Computed values

When triclinic C₁₀H₁₄O₄Pd [P1̄] is calculated with r2SCAN+rVV10, the hole mass (harmonic mean over directions) is 1.929 m_e. We ran DFT-r2SCAN on monoclinic ordered CdGeP₀.₅As₁.₅ [C2] and found that its hole mass (harmonic mean over directions) is 0.067 m_e. We ran r2SCAN+D3(BJ) on triclinic C₁₈H₁₅ClF₃NO [P1] (remark: doubtful) and found that its hole mass (harmonic mean over directions) is 5.234 m_e. When monoclinic Cu₂O₃S [P2₁/c] (-1.6% biaxial strain in the (010) plane) is calculated with DFT-PBEsol (remark: doubtful), the hole mass (harmonic mean over directions) is 3.864 m_e.